First-principles data

MnRu2As (Fm-3m) by PET-OMat-S (machine-learned potential) → bulk elastic modulus 195 GPa
Zn3CoTe4O12 (P-1) by HSE06 → bulk elastic modulus 77 GPa
Rb2NiS2 (Immm) by MACE-MPA-0+D3(BJ) (machine-learned potential) → bulk elastic modulus 38 GPa
CdHg6SeTe2S4 (Cm) by r²SCAN → bulk elastic modulus 49 GPa
CrPt2Ni (P4/mmm) by SevenNet-0 (machine-learned potential) → bulk elastic modulus 197 GPa
Ni3Sn2 (R-3m) by GGA-PBEsol → bulk elastic modulus 133 GPa
ordered K2AgAuSe1.5S0.5 (Imm2) by GGA-PBEsol → bulk elastic modulus 36 GPa
Ir3Fe2Ni2 (Cmcm) by GGA-PBEsol → bulk elastic modulus 266 GPa
WPt12 (Im-3) by MACE-MPA-0 (machine-learned potential) → bulk elastic modulus 207 GPa
Co6BSn2 (Fm-3m) by SevenNet-0 (machine-learned potential) → bulk elastic modulus 197 GPa
TiFe2Al5 (I4/mmm) by GGA-PBEsol (remark: doubtful: it relaxed to a cell whose proportions differ from the given one's by over 8%) → bulk elastic modulus 133 GPa
Pt5Al (P4/mmm) by MEAM (force field) → bulk elastic modulus 268 GPa
ZrGe3O8 (P2) by r²SCAN → bulk elastic modulus 234 GPa
Ba12AlZn2 (I4/m) by GGA-PBEsol → bulk elastic modulus 12 GPa
GaB5N6 (P-62m) by r2SCAN+rVV10 → bulk elastic modulus 139 GPa
Pb3Sn2Se4Te (R3m) by GGA-PBEsol → bulk elastic modulus 52 GPa
Zr3RhPd2Al3 (P-62m) by PET-MAD-S 1.6 (machine-learned potential) (remark: doubtful: it relaxed to a cell whose proportions differ from the given one's by over 8%) → bulk elastic modulus 140 GPa
BAl4PSb2As2 (Pm) by MACE-MPA-0 (machine-learned potential) → bulk elastic modulus 71 GPa
ScHf2N3 (P-3m1) by PET-OMat-S (machine-learned potential) → bulk elastic modulus 233 GPa
Fe3Co2Pd (P4/mmm) by GGA-PBEsol → bulk elastic modulus 207 GPa
MgSnGe2O6 (R3) by vdW-DF2 → bulk elastic modulus 51 GPa
Sr2FeRuO6 (Fm-3m) by PET-OMat-S (machine-learned potential) → bulk elastic modulus 144 GPa
CoGaSn (Ima2) by PET-OMat-S (machine-learned potential) → bulk elastic modulus 101 GPa
Sr6As2PAt3 (C2/m) by GGA-PBEsol → bulk elastic modulus 29 GPa
SrMgZnGa2 (I-4m2) by HSE06 → bulk elastic modulus 47 GPa
Al12CoNi2 (C2/m) by PET-OMat-S (machine-learned potential) → bulk elastic modulus 96 GPa
SrZn2AlSi (I4mm) by PET-MAD-S 1.6 (machine-learned potential) → bulk elastic modulus 62 GPa
AgCuIn2Te4 (I-42m) by SOGGA → bulk elastic modulus 50 GPa
Co3Ni2Ag (P-6m2) by r²SCAN → bulk elastic modulus 184 GPa
Mn3Fe2Co3 (Pmm2) by GGA-PBEsol (remark: doubtful) → bulk elastic modulus 273 GPa
Hf3Se2 (I4/mmm) by rVV10 → bulk elastic modulus 64 GPa
Na4InRh3Se8 (R-3m) by PET-OMat-S (machine-learned potential) → bulk elastic modulus 50 GPa